Simulation summary

According to PBEsol, orthorhombic Cs2SeS2 (Cmc21, orthorhombic) (ε = -3% along [001], all other strain components zero) has a calculated energy gap of 1.06 eV. According to LDA, trigonal Hf2SnS4Se2 (P-3m1, trigonal) has a calculated energy gap of 0.37 eV. According to rSCAN, rhombohedral InBiSe2 (R3m, rhombohedral) (under uniaxial strain of +1.5% in the [1-100] direction) has a calculated energy gap of 0.51 eV. At the HSE06+D3(BJ) level, C23H6F10O2S2 (P-1) shows a calculated energy gap of 2.02 eV.